Within Boltzmann equation in the hybrid HSE06, with Pd's mass set to 63.5, CuPdO2 (Pmna) (temperature: 300, mass of: Pd, mass: 63.5) (remark: without scattering by spins) is found to have a lattice thermal conductivity along the b axis at room temperature from the Boltzmann transport equation in HSE06 with the atomic mass of one element changed of 68.23 W/mK and a lattice thermal conductivity along the c axis at room temperature (BTE, HSE06) with the atomic mass of one element altered of 69.85 W/mK.
CuAu2O4 (I41/a) (temperature: 300, mass of: Au, mass: 63.5) was studied in Boltzmann equation in the hybrid HSE06, with Au's mass set to 63.5 (remark: without scattering by spins), where its lattice thermal conductivity along the b axis at room temperature from the Boltzmann transport equation in HSE06 with the atomic mass of one element changed equals 12.27 W/mK and its lattice thermal conductivity along the c axis at room temperature (BTE, HSE06) with the atomic mass of one element altered equals 99.15 W/mK.